DFT results

compound & symmetry & case & theory & remark & result \\
\hline
fragmentation of adsorbed Ru(C2H5)Cl(CO)3 into RuCl(CO)3 and C2H5 adspecies on Al-terminated RuAl(100) & - & - & optB88-vdW//rev-vdW-DF2 & the same calculation in rev-vdW-DF2 missed its lab check & forward barrier E_a,fwd, referenced to the adsorbed reactant 0.64 eV \\
YAl3N4 & Cm & B on N's site, an ordered alloy, on the 2a site with 2 Al + 2 Y neighbours at a mean 1.99 Å & DFT-r2SCAN & - & unpaired electron count at charge +5 1; unpaired electron count at charge +4 0.0; unpaired electron count at charge +2 0.0; unpaired electron count at charge +1 1; unpaired electron count at charge 0 0.0; unpaired electron count at charge -1 1 \\